When TaSn₃S₆Se₂ (#6) is calculated with r²SCAN+D3(BJ), the volume is 23 Å³/atom.
We ran DFT (PBEsol) on La₄AsTe₃ (#166) and found that its volume is 32 Å³/atom.